- hydroxylated wurtzite ZnO(0001), OH_br density = 5.6 nm⁻² (br = bridging), reaction O-H* + InMe2(dmp) → O-InMe(dmp)* + CH4 (first ligand exchange; dmp = 3-dimethylaminopropyl), 1.08 nm² cell: r²SCAN+rVV10 (remark: the polar slab has an unscreened field) bond distance of the new In-O bond in the product state 2.10 Å